monoclinic TlLi2AsSeS3 [Cm, #8] | SCAN0 | energy of mixing ΔE_mix (reference states: Li2TlAsS4 and Li2TlAsSe4, both in space group I-42m): 1.765 meV atom⁻¹